Computed values

crystal & symmetry & functional & result \\
\hline
Ba2ReO3N & Cmcm & r²SCAN & shear modulus 59 GPa; Young's modulus 153 GPa \\
monoclinic iron orthotantalate & P2₁/c, monoclinic & r2SCAN+U+rVV10 & volume 11.9 Å³/atom \\